Compound & Symmetry & System & Method & Remark & Result \\
\hline
surface reaction MoO$_{2}$I$_{2}$(ads) + Si(ads) → MoO$_{2}$I(ads) + SiI(ads) on Mo(110) & - & - & harmonic transition-state theory on optB88-vdW//rev-vdW-DF2 & the same calculation in rev-vdW-DF2 missed its lab check on barriers & log10 of the forward rate coefficient in s⁻¹ per surface site at 200 °C, for unit coverages of the reactants -1.5; log10 of the forward rate coefficient in s⁻¹ per surface site at 300 °C, for unit coverages of the reactants 1.1; log10 of the forward rate coefficient in s⁻¹ per surface site at 400 °C, for unit coverages of the reactants 2.8 \\
alpha-quartz SiO2 & P3221 & Pd on Si's site, in its lowest form at each charge & HSEsol & the supercell may bias an open shell's anisotropy; not checked against measurements & lowest principal elastic dipole moment at charge +1 and E$_{F}$ = E$_{v}$ (positive sign: defect expands the lattice) -5.9 eV; intermediate principal value of the elastic dipole tensor (positive = expansive) for charge state +1, Fermi level at the VBM -0.5 eV; largest principal value of the elastic dipole tensor in charge state +1 with the Fermi level at the VBM (positive for lattice expansion) 5.3 eV \\